Computed values

compound; case; method; result
3C-silicon carbide; Zn-on-Si substitution, 3C polytype, charge +1, spin 3/2, about Td symmetry, nucleus: Zn with 4 C at 2.07 Å, part of the defect, 2.07 Å from the atom with the most spin; HSE06; "⁶⁷Zn quadrupolar coupling constant CQ 0.00 MHz; Voronoi atomic spin population ρ 0.229 electrons; local s-channel spin population (PAW-sphere projection) -0.028 electrons; l = 1 component of the spin population in the atom's PAW sphere 0.180 electrons; d contribution to the site's PAW-sphere spin magnetisation 0.075 electrons"
zinc oxide (ZnO); Li-on-Zn substitution next to a N-on-O substitution, charge -1, spin 1/2, about C3v symmetry, nucleus: Zn with 4 O at 1.97 to 2.00 Å, 2.99 Å from the atom with the most spin; PBEsol on HSE06 geometries; "⁶⁷Zn quadrupolar coupling constant CQ 5.33 MHz; Voronoi atomic spin population ρ 0.003 electrons"